Simulation summary

Crystal & Space group & System & Functional & Result \\
\hline
orthorhombic Ni$_3$Cu$_3$Ga$_2$ & Pmmm & - & DFT (r2SCAN) & density of states within about 0.2 eV of the Fermi level 0.332 states/eV per atom \\
N & P-1 & +1.5% uniaxial strain along [010] & rev-vdW-DF2 & mean electron effective mass 1.35 electron masses \\